Simulation summary

| crystal | case | method | remark | core-level O 1s binding-energy shift (relative to its element's mean in the defect-free film) [eV] |
|---|---|---|---|---|
| amorphous-phase InGaZnO4 | O atom (neighbours Ga at 1.91 Å (which has 4 O), Ga at 2.01 Å (4 O), Zn at 2.07 Å (5 O), In at 2.16 Å (5 O); 2.56 Å from the defect) at an O vacancy holding one H (charge +1; as H on metal; the missing O was bonded to 3 In and 1 Ga; nearest metals Ga at 1.9 Å, In at 2.2 Å, In at 2.4 Å, In at 2.6 Å and Ga at 3.6 Å) | LAK ΔSCF on r²SCAN geometries | not checked against measurements; a learned potential made the glass; without the cell's charged background, about 0.2 eV higher per unit of positive charge | 0.85 |